Calculated properties

- hydroxylated rutile SnO2(110), 4.7 OH_t and 4.7 OH_b per nm², S atom (in SH; bonded to H, and to Sn of the surface; accepting 2 H bonds from O, donating an H bond to O) of the adsorbed product of the step OH* + H2S → SH* + H2O, coverage = 0.78/nm2: r²SCAN ΔSCF on r²SCAN+rVV10 geometries (remark: its lab check passed, but had no case like this; the product may have lower forms) E_B(S 2p3/2) (adsorbate-free surface E_vac = 0, calibrated to one experimental line) 167.36 eV